Calculated properties

H6Si5O2F4 in P1 was studied in r2SCAN+rVV10, where its formation energy from the elements equals -1.50 eV/atom.